DFT results

At the DFT-PBEsol level, perovskite BaZrS3 (Pnma) shows an E_form of -1.9 eV atom⁻¹.
According to DFT-PBEsol, CuHg4As3 (P-6m2) has a volume of 22 Å³ per atom.
According to DFT-PBE, AlGa3Bi4 (P-43m, no. 215) has an E_form of 0.0 eV atom⁻¹.
According to revPBE, caesium peroxide (Immm, no. 71) has a calculated minimum vertical band gap of 1.751 eV.